crystal  symmetry  case  measured  functional  result
lead zirconate titanate 50/50  P4mm  -1.2% biaxial strain in the (110) plane  -  GGA-PBEsol  cell parameter a 3.986 Å; unit-cell edge length c 8.326 Å; crystal density 8.156 g cm⁻³; mean nearest-neighbour (NN) spacing 2.066 Å; min. Zr–1NN distance 1.976 Å; maximum first-shell Zr–neighbour separation r$_{max}$ 2.043 Å
Ba2 Nb1 O6 Ru1  P4/mmm  -  -  GGA-PBE  cell parameter a 4.102 Å; unit-cell edge length c 8.100 Å; crystal density 6.879 g cm⁻³; mean nearest-neighbour (NN) spacing 2.175 Å; min. O–1NN distance 1.969 Å; maximum first-shell O–neighbour separation r$_{max}$ 2.081 Å
Pb6 S5 Se1  C2/m  +1.5% biaxial strain in the (010) plane  -  GGA-PBE  cell parameter a 7.512 Å; lattice parameter b 12.69 Å; unit-cell edge length c 7.513 Å; crystal density 7.295 g cm⁻³; mean nearest-neighbour (NN) spacing 3.011 Å; min. S–1NN distance 2.998 Å
Mo1 Ta1 W1  Fmm2  -  -  GGA-PBE  cell parameter a 3.211 Å; lattice parameter b 4.588 Å; unit-cell edge length c 13.55 Å; crystal density 15.33 g cm⁻³; mean nearest-neighbour (NN) spacing 2.742 Å; min. Mo–1NN distance 2.717 Å
GST-225  Cm  -  Ge2Sb2Te5 (trigonal, P-3m1): density = 6.35 g/cm³ (single crystal, X-ray density)  r²SCAN  cell parameter a 13.57 Å; lattice parameter b 6.065 Å; unit-cell edge length c 9.589 Å; crystal density 5.949 g cm⁻³; mean nearest-neighbour (NN) spacing 2.815 Å; conventional unit-cell parameter β 133.4 degrees
ScAgMnO4  Pmc21  -  -  PBE+U  cell parameter a 3.057 Å; lattice parameter b 11.08 Å; unit-cell edge length c 9.432 Å
Ti$_2$InC MAX phase  -  -1.5% biaxial strain in the (11-20) plane  unstrained Ti2InC (MAX phase, P63/mmc): a = 3.13, c = 14.06 Å; unstrained Ti2InC (P63/mmc): density = 6.2 g/cm³ (theoretical density from lattice parameters)  GGA-PBEsol  cell parameter a 3.079 Å; unit-cell edge length c 13.82 Å; crystal density 6.444 g cm⁻³; mean nearest-neighbour (NN) spacing 2.302 Å; min. C–1NN distance 2.085 Å; maximum first-shell C–neighbour separation r$_{max}$ 2.106 Å
HfWTi2O8  P-4m2  +3% biaxial strain in the (110) plane  -  GGA-PBE  cell parameter a 3.922 Å; unit-cell edge length c 10.09 Å; crystal density 6.282 g cm⁻³; mean nearest-neighbour (NN) spacing 1.992 Å; min. Hf–1NN distance 2.039 Å; maximum first-shell Hf–neighbour separation r$_{max}$ 2.157 Å
Ag2 Pb1 S4 Zn1  I$\bar{4}$2m  -  -  GGA-PBE  cell parameter a 5.696 Å; unit-cell edge length c 12.01 Å; crystal density 5.255 g cm⁻³; mean nearest-neighbour (NN) spacing 2.445 Å; min. S–1NN distance 2.375 Å; maximum first-shell S–neighbour separation r$_{max}$ 2.607 Å
B6N5P  R32  -  -  rev-vdW-DF2  cell parameter a 4.574 Å; unit-cell edge length c 19.82 Å; crystal density 2.301 g cm⁻³; mean nearest-neighbour (NN) spacing 1.501 Å
C2 Ge1 Sn3  P3m1  at 4 GPa  -  GGA-PBEsol  cell parameter a 3.463 Å; unit-cell edge length c 21.24 Å; crystal density 6.815 g cm⁻³; mean nearest-neighbour (NN) spacing 2.299 Å; min. Sn–1NN distance 2.133 Å; maximum first-shell Sn–neighbour separation r$_{max}$ 3.463 Å
Au1 C2 K1 N2  R$\bar{3}$  -  a = 7.303, c = 26.357 Å, density = 3.45 g/cm³ (298 K)  GGA-PBE  cell parameter a 7.561 Å; unit-cell edge length c 26.31 Å; crystal density 3.306 g cm⁻³; mean nearest-neighbour (NN) spacing 1.596 Å
Ag9 Au1 In2  Cmmm  +1.6% uniaxial strain along [100]  -  r²SCAN  cell parameter a 5.922 Å; lattice parameter b 17.64 Å; unit-cell edge length c 4.167 Å; crystal density 10.66 g cm⁻³; mean nearest-neighbour (NN) spacing 2.915 Å; min. In–1NN distance 2.911 Å
Mo4 S6 Se1 Te1  Pm  at 8 GPa  -  PBE+D3(BJ)  cell parameter a 5.422 Å; lattice parameter b 3.136 Å; unit-cell edge length c 11.70 Å; crystal density 6.531 g cm⁻³; mean nearest-neighbour (NN) spacing 2.411 Å; min. Mo–1NN distance 2.364 Å
MnTiO3  R3c  -1.5% biaxial strain in the (0001) plane  unstrained MnTiO3 (LiNbO3 structure (MnTiO3 II), R3c): a = 5.205, c = 13.7 Å; unstrained MnTiO3 (LiNbO3 structure (MnTiO3-II), R3c): density = 4.68 g/cm³  GGA-PBEsol  cell parameter a 5.040 Å; unit-cell edge length c 14.05 Å; crystal density 4.861 g cm⁻³; mean nearest-neighbour (NN) spacing 1.913 Å; min. Mn–1NN distance 2.033 Å; maximum first-shell Mn–neighbour separation r$_{max}$ 2.174 Å
Bi3 Ge1 Sb1 Te7  P3m1  -  -  rVV10  cell parameter a 4.438 Å; unit-cell edge length c 24.17 Å; crystal density 6.906 g cm⁻³; mean nearest-neighbour (NN) spacing 3.110 Å